Calculated properties

Formula  Case  Method  Remark  log₁₀(k_TST/s⁻¹) per bond (80 °C, [etchant] = 1 M)
HF-mediated Si–N bond cleavage in the Si(NHSiH₃)(NH₂)₂-NH₂ cluster model of SiN_x in water  3 further explicit waters, etchant at 1 mol/L, associative path  LC-ωPBE-D3(BJ)/SMD//B3LYP-D4  this method missed its lab check; the change with temperature is unreliable; ωB97M-V's Si-N barriers are far below those from measured etch rates  8.7
aqueous cleavage of the Sn-O bond of Sn(OH)3-OIn(OH)2(H2O) (a cluster model of an oxide of In, Ga, Zn or Sn, such as IGZO or ITO) by oxalic acid  3 further explicit waters, etchant at 1 mol/L, a path on which the metal first binds the new group  ωB97M-V/SMD//B3LYP-D4  this method missed its lab check; the change with temperature is unreliable; the metal has fewer neighbors than in many solids, so may react far more easily than its film; the metal may hold too few waters; ωB97M-V's barriers on metals are below measured ones; forms with a further bridge, which can be much lower, were left out  2.8